crystal, space group, theory, result
sodium silver copper chloride Na₃Ag₃CuCl₈, C2/m, r2SCAN, total magnetic moment per atom 0.00 μB/atom
lithium barium bismuth phosphide Li₂Ba₂BiP, P6̄m2, r2SCAN+rVV10, abs(CQ) for Bi 152 MHz; position of the highest-frequency peak in the bismuth NQR spectrum 25.3 MHz; phosphorus electric field gradient (Vzz) -0.82 ×10²¹ V/m²; EFG asymmetry (P) 0.00
NaTeI4, I-4m2, r2SCAN+rVV10, Te 5s electron count per atom (filled states) 2.0; normalized first moment of the occupied Te 5s projected density of states about EF -11.77 eV; Te 5p electron count per atom (filled states) 3.5; I 5p electron count per atom (filled states) 5.3; normalized first moment of the occupied I 5p projected density of states about EF -1.99 eV
calcium zinc silicide CaZn₃Si, Imma, r2SCAN, Ca-3d N(EF) per eV per Ca atom 0.38; Zn-3d N(EF) per eV per Zn atom 0.008; Si-3p N(EF) per eV per Si atom 0.23